DFT (LDA) gives hexagonal BaAuGe (No. 194) a density of states within about 0.4 eV of the Fermi level of 0.723 states/eV per atom. BEEF-vdW gives orthorhombic Sr₂Ir₅Ge₄ (No. 69) a density of states within about 0.4 eV of the Fermi level of 0.358 states/eV per atom. HSEsol gives a neutral Cu vacancy (4-fold site) in La2Cu3Ga4Al (P-4m2) (30-atom cell) a density of states within about 0.4 eV of the Fermi level of 0.387 states/eV per atom. DFT (PBEsol) predicts that TaMoN (P4/nmm) has a density of states within about 0.4 eV of the Fermi level of 0.274 states/eV per atom. r²SCAN+rVV10+SOC predicts that a neutral Si interstitial in Y4SiSbTe2 (P2/m) (32-atom cell) has a density of states within about 0.4 eV of the Fermi level of 0.318 states/eV per atom. DFT (PBEsol) gives tetragonal IrInO₄ (No. 109) a density of states within about 0.4 eV of the Fermi level of 0.559 states/eV per atom, a shear modulus (Hill average) of 53.00 GPa, a Young's modulus (Hill average) of 146.6 GPa, an elastic constant C11 of 389.0 GPa, an elastic constant C12 of 44.70 GPa and an elastic constant C13 of 161.5 GPa. DFT (r2SCAN) predicts that Ge substituting for Nb in Cu3Nb2O8 (P-1) (1 in 4) (remark: not the ground state; doubtful: the average over energy may be far from the value at the Fermi level itself, and can even change the other way) has a density of states within about 0.4 eV of the Fermi level of 0.188 states/eV per atom and a spin polarisation near the Fermi level of 4.22 %. optB86b-vdW predicts that trigonal HgSbAs (No. 156) (remark: doubtful) has a density of states within about 0.4 eV of the Fermi level of 0.312 states/eV per atom. AM05 predicts that Al substituting for Zn in Mg5AgZn2 (Fmmm) (1 in 8) has a density of states within about 0.4 eV of the Fermi level of 0.330 states/eV per atom. DFT (PBEsol) predicts that Fe substituting for Pt in RuPtNi2 (P4/mmm) (1 in 8) has a density of states within about 0.4 eV of the Fermi level of 1.286 states/eV per atom, a spin polarisation near the Fermi level of -2.40 %, a net spin moment of the cell of 2.912 μB and a largest spin moment on one atom of 2.848 μB. SCAN+rVV10 gives MoPt2Si3 (Pmc21) a density of states within about 0.4 eV of the Fermi level of 0.193 states/eV per atom. HSEsol gives tetragonal Hf₂Pd₂Cu₂InGa (No. 115) a density of states within about 0.4 eV of the Fermi level of 0.279 states/eV per atom.